Calculated properties

[r2SCAN] amorphous InGaZnO4 of low density (5.24 g/cm³), In atom (neighbours O at 2.05, 2.08, 2.19, 2.19 and 2.20 Å; nearest metal Zn at 3.03 Å; 4.69 Å from the defect) at an O vacancy (charge +1; the missing O was bonded to 2 Ga and 1 Zn; nearest metals Ga at 1.8 Å, Zn at 2.1 Å, Ga at 2.5 Å, In at 3.4 Å and In at 3.7 Å) (remark: not checked against measurements; a learned potential made the glass; this method's Ga and In couplings were 30 to 70% too small in two measured radicals; the isotropic part lacks core polarization; this form is never the stable one in HSE06): A_iso(¹¹⁵In) = 39.9 MHz, principal ¹¹⁵In hyperfine coupling constant of least magnitude = 38.5 MHz, ¹¹⁵In hyperfine coupling tensor principal component (intermediate in magnitude) = 39.2 MHz, ¹¹⁵In hyperfine coupling tensor principal component (largest in magnitude) = 42.0 MHz